Computed values

With DD-PBE0 on HSE06 geometries, we obtain for Mg on Hf's site next to Y on Hf's site in HfZrO4 in Pc (polar orthorhombic phase, Hf and Zr in alternate (001) planes, charge 0, spin 1/2, about C1 symmetry, nucleus: Mg with 6 O at 1.98 to 2.32 Å, part of the defect, 3.04 Å from the atom with the most spin) (remark: a lower, rearranged state exists) a CQ(²⁵Mg) of 9.42 MHz and a spin-up minus spin-down electron count in the atom's Voronoi cell of 0.001 electrons.

With ωB97M-V//ωB97X-D3(BJ), we obtain for the gas-phase insertion CrO2Cl2 + SiF2 → CrO2(SiClF2)Cl (remark: this method missed its lab check on activation energies) an activation enthalpy at 298 K relative to the separated reactants on the singlet surface of 16.4 kJ/mol.

With DFT (PBEsol), we obtain for the band of the symmetric As-H stretch of AsH2 bonded to Si (one mode per cell) at the reacting site after the step AsH3(g) → AsH2* + H* (at an adatom and the nearest rest atom (bare Si and bare Si)) on 2×2 adatom structure of clean Si(111) (1.5 nm² cell) (remark: the product may have lower forms) a mean bond length ⟨r⟩ of the stretching bonds of 1.532 Å.

With LAK on r²SCAN geometries, we obtain for a Zn atom (bonded to 4 O; 3.25 Å from the defect) at interstitial H (charge +1; as a hydroxyl; nearest metals Zn at 2.6 Å, In at 2.6 Å, In at 2.7 Å, In at 2.7 Å and In at 2.8 Å) in amorphous InGaZnO_x (In/Ga/Zn molar ratio 5/1/3) (remark: such values missed their lab check; a learned potential made the glass) a zinc-67 quadrupolar coupling C_Q of -18.0 MHz.

Calculations on the reaction NH3 → NH2* + H* (dissociative adsorption) on (0001)-oriented SiO2 in the α-quartz phase with an uncovered, siloxane-bridged surface (1.44 nm² cell) with r²SCAN+rVV10 (remark: another bond may react more easily; may be largely strain) yield a H–O interatomic distance for the new bond in the product structure of 0.97 Å and a N–Si interatomic distance for the new bond in the product structure of 1.77 Å.

Calculations on a shorted capacitor of polar (Pca21) Hf0.5Zr0.5O2 (111) between Pt(111) electrodes (6 cation planes thick, ordered alloy, fcc Pt strained to fit the film, abrupt single-domain model, polarization counted from cubic fluorite, with W in place of all the outermost cations and 1 O added for each outermost cation at its top interface) with TASK on r²SCAN+rVV10 geometries (remark: not checked against measurements; an electrode reconstructed; sensitive to spin; such voltages were far off in lab checks, mostly with the wrong sign) yield a Vbi at D = 0 (top electron barrier minus bottom) of -0.38 V.

With PBEsol on HSE06 geometries, we obtain for Sc on Zr's site next to Ta on Zr's site in monoclinic ZrO2 in P21/c (charge -1, spin 1/2, about C1 symmetry, nucleus: O with 3 Zr at 2.15 to 2.27 Å and 1 Ta at 2.16 Å, 2.16 Å from the atom with the most spin) a ¹⁷O A_iso of 1.22 MHz, a uniaxial hyperfine constant b of the oxygen-17 nucleus (A∥ = a + 2b) of -3.40 MHz, an eQV_zz/h at the ¹⁷O nucleus of -1.23 MHz and a spin-up minus spin-down electron count in the atom's Voronoi cell of 0.037 electrons.

With r²SCAN+rVV10, we obtain for an O atom (in CHO2; bonded to C, and to 3 Ti of the surface; one of 2 alike) of reacted HCOOH (split into CHO2 (on Ti) and H (on Ti)) on pristine titanium (0001) substrate (coverage 0.84 per nm²) (remark: other products may be lower) an internuclear distance of the oxygen-carbon bond of 1.42 Å, a length of the shortest bond from oxygen to surface titanium of 1.99 Å, a longest O–Ti bond length to the surface of 2.20 Å and a vertical offset Δz from the highest non-H atom of the pre-adsorption surface of 1.3 Å.

With rev-vdW-DF2, we obtain for the transition state for diffusion of B into the Si-terminated PtSi(011) surface (axes b < a < c, 1.3 B atoms/nm², between its most stable site on the surface and that up to 2.37 Å deep) (remark: the saddle leads to a state with a displaced host atom) a B vibrational frequency (lower of two transverse modes, frozen lattice) of 288 cm^-1 and a ν⊥(B) (higher of two modes perpendicular to the path, fixed host) of 584 cm^-1.

With rev-vdW-DF2, we obtain for the reaction SiH3CH3* → SiH2CH3* + H* on Co/Si-terminated CoSi(100) precovered with 0.6 iPr-dad per nm² (1.56 nm² cell, iPr-dad: 1,4-diisopropyl-1,4-diazabutadiene) (remark: not checked against measurements; an adsorbed state may be short-lived; it may split as it lands) a surface reaction energy ΔE, each adsorbate in its own cell of -0.55 eV.

With LAK on r²SCAN geometries, we obtain for a Zn atom (bonded to 4 O; 3.21 Å from the defect) at interstitial H (charge -1; as a hydroxyl; nearest metals Zn at 2.4 Å, Zn at 2.4 Å, Zn at 2.6 Å, Zn at 2.7 Å and Zn at 3.2 Å) in amorphous Ga-Zn-O with Ga:Zn = 1:1 (remark: such values missed their lab check; a learned potential made the glass; metals trap two of the electrons; includes a lasting rearrangement of the glass; the sign means little, as η is near 1) a zinc-67 quadrupolar coupling C_Q of -7.8 MHz.

Calculations on a surface Al atom (bonded to 3 O, and to Cl of the adsorbate; 1.7 Å below the adsorbate-free surface's top heavy atom) beside reacted SiMe3Cl (split into C3H9Si (on O) and Cl (on Al)) on hydroxylated α-Al2O3(0001), with 5.1 terminal OH and 5.1 bridging OH per nm² (coverage 0.73 per nm²) with PBEsol ΔSCF on r²SCAN+rVV10 geometries (remark: its lab check passed, but had no case like this; other products may be lower) yield an EB(Al 2p3/2) − EB(substrate Al 2p3/2) of 0.36 eV.

Calculations on an O atom (bonded to 1 In and 3 Zn at 1.92 to 2.16 Å) in amorphous In-Zn oxide (In:Zn = 1:3) (defect-free, quenched sample 6) with DFT (r2SCAN) (remark: such values missed their lab check; a learned potential made the glass; the sign means little, as η is near 1) yield a NQCC C_Q for ¹⁷O of 2.49 MHz and a quadrupolar asymmetry parameter ηQ of 0.98.

With HSE06 ΔSCF, we obtain for an O atom (bonded to 4 Hf at 2.14 to 2.31 Å; 2.3 Å from the defect's centre; 5.2 Å into the monoclinic HfO2 from the interface) at an O vacancy (charge +1; spin moment 1 μB; 5.9 Å into the monoclinic HfO2 from the interface) in a stack of m-phase HfO2(001) on an amorphous SiO2 layer (remark: atoms' shifts narrowly missed their lab check; one small model of the interface; the mean of any spin-split line) an O 1s chemical shift relative to the same atom in the absence of the defect of 0.46 eV.

With hybrid DFT (HSE06), we obtain for the Ti(i) defect in germanium (at the measured lattice, charge +1, spin 3/2, about Td symmetry, nucleus: Ge with 4 Ge at 2.44 to 2.52 Å and 1 Ti at 2.88 Å, 2.88 Å from the atom with the most spin, mean of 6 alike) (remark: the isotropic part lacks core polarization) an isotropic ⁷³Ge hyperfine constant of 0.33 MHz and an anisotropic ⁷³Ge hyperfine coupling constant b (A∥ = a + 2b) of -1.42 MHz.

With ωB97M-V/SMD//B3LYP-D4, we obtain for the aqueous cleavage of the Ge-H bond of GeH(GeH3)2-H (a cluster model of germanium) by NH2O⁻ (3 further explicit waters, etchant at 1 mol/L, associative path) (remark: this method missed its lab check) a reactant-complex free energy at 25 °C, referenced to the free reactants of 21.7 kJ/mol, a Gibbs free energy change for forming the intermediate adduct from the separated reactants at 25 °C of 65.3 kJ/mol, a Gibbs energy ΔG of the second TS (germanium–hydrogen bond cleavage and 2 hydrogen transfers) relative to the separate reactants at 25 °C of 121.2 kJ/mol and a free energy of the product complex with respect to the isolated reactants at 25 °C of 25.1 kJ/mol.